Calculations on Ti(SCN)₂Cl₂ (space group P1̄) with r2SCAN, of the electrons alone yield a double refraction of 1.080 and a refractive index n of 2.306.